DFT results

1. gas-phase reaction WCl3(NMe2)3 → WCl2(NMe2)3 + Cl: PBE0-D3(BJ) W-Cl distance to the leaving ligand in the reactant 2.390 Å, total Wiberg-Mayer bond order to the leaving ligand 0.66, relaxed force constant of the bond that breaks 152 N/m, Bader charge on the leaving ligand in the reactant -0.62 e, electronic dissociation energy to unrelaxed fragments 375 kJ/mol